- Au<sub>4</sub>Ba<sub>9</sub>Bi<sub>2</sub>La in #12, middle pair: GGA-PBEsol (remark: doubtful) interaction energy of the pair (negative for attraction) 0.034 eV
- As<sub>4</sub>BiLa<sub>5</sub> in #139, neutral native bismuth interstitial (Bi<sub>i</sub>), 30-atom cell: DFT-LDA density of states within about 0.4 eV of the Fermi level 0.222 states/eV per atom
- In3Te4 in R-3m, Ti substituting for In (site 2 of 2), 1 in 12: HSE06+D3(BJ) substitution energy -0.48 eV
- AlC<sub>4</sub>RuTi<sub>6</sub> in #187, neutral vacancy on the titanium sublattice (V<sub>Ti</sub>) (site 3 of 3), 48-atom cell, from the pure elements: GGA-PBEsol formation energy 8.03 eV
- Pd<sub>2</sub>Pt<sub>3</sub>Te in #12: GGA-PBEsol elastic Debye temperature 187.3 K
- CoHfInIr in #216, zinc-for-cobalt substitution (Zn<sub>Co</sub>), 1 in 8: HSE density of states within about 0.4 eV of the Fermi level 0.309 states/eV per atom, spin polarisation near the Fermi level 42.78 %, net spin moment of the cell 7.298 μB, largest spin moment on one atom 1.702 μB
- SeS3 in P1: HSE06+D3(BJ) calculated band gap 1.77 eV
- Mo5S7SeTe2 in Cm, sheet, 1 layer: rev-vdW-DF2 (remark: doubtful: it includes the strain energy of another functional's geometry) formation energy -0.77 eV per atom
- CdGaNO in Pca21: SevenNet-l3i5 (machine-learned potential) bulk modulus 132 GPa
- AsAuCa<sub>2</sub>O<sub>6</sub> in #12: r²SCAN hole mass (harmonic mean over directions) 3.838 m_e
- ordered Cs<sub>0.5</sub>Na<sub>2.5</sub>As in #71: MACE-MPA-0 (machine-learned potential) volume 33.7 Å³ per atom
- Co<sub>5</sub>Cr<sub>2</sub>NiS<sub>8</sub> in #119: OFR2 (remark: doubtful: it includes the strain energy of another functional's geometry) energy of mixing from CrNi3S4 and CrCo3S4 in the P-43m structure 2.582 meV/atom
- Ga4B3P7 in Cm, neutral P vacancy (site 6 of 7), 42-atom cell: PBEsol+D3 net spin moment of the cell 0.985 μB, largest spin moment on one atom 0.106 μB
- LiSbO3 in R-3c, (11-20) surface, 5.2 Å film: HISS calculated band gap 4.13 eV
- In2Al2PAs3 in P3m1, (11-20) surface, 10.3 Å film: HSE mean distance to the nearest neighbour 2.467 Å, distance between the film's outermost nuclei 9.153 Å, shortest distance between two atoms 2.281 Å
- YZn2Ge2 in Cmcm, (001) surface, 7.9 Å film: HISS (remark: doubtful: it includes the strain energy of another functional's geometry) surface energy 1.12 J/m²
- Co<sub>4</sub>NiRu(010) slab in #38, 5.0 Å film: HSE (remark: doubtful) work function 4.22 eV
- Co<sub>4</sub>Ga<sub>3</sub>Zn in #166: PET-OMat-S (machine-learned potential) elastic constant C44 69.69 GPa, Poisson's ratio (Hill average) 0.298, longitudinal speed of sound in a polycrystal 5.596 km/s, transverse speed of sound in a polycrystal 3.001 km/s, elastic Debye temperature 436.8 K
- Au<sub>3</sub>Cu<sub>2</sub> in #71: SevenNet-0 (machine-learned potential) (remark: doubtful: it relaxed to a cell whose proportions differ from the given one's by over 8%) shear modulus (Hill average) 18.82 GPa, Young's modulus (Hill average) 53.91 GPa, Poisson's ratio (Hill average) 0.432, longitudinal speed of sound in a polycrystal 3.228 km/s, transverse speed of sound in a polycrystal 1.114 km/s, elastic Debye temperature 150.5 K
- ordered HfS<sub>0.25</sub>Se<sub>0.25</sub>Te<sub>1.5</sub> in #6, neutral vacancy on the hafnium sublattice (V<sub>Hf</sub>) (site 4 of 4), 24-atom cell: r²SCAN+D3(BJ) mean outward shift of the defect site's first shell of neighbours 0.240 Å, largest shift of a host atom 1.799 Å
- ordered YAs<sub>0.5</sub>Sb<sub>0.5</sub> in #166: HSE density of states within about 0.4 eV of the Fermi level 0.098 states/eV per atom
- Ba<sub>2</sub>CdH<sub>6</sub> in #139, neutral vacancy on the barium sublattice (V<sub>Ba</sub>), 45-atom cell, from the pure elements: r²SCAN formation energy 6.13 eV
- HgZn2SSe2 in Cm, Sb substituting for Se (next to 2 Hg and 2 Zn), 1 in 12: GGA-PBEsol calculated gap between filled and empty levels 0.000 eV
- MnRhZr<sub>2</sub>(110) slab in #123, 6.8 Å film: HSE calculated band gap 0.00 eV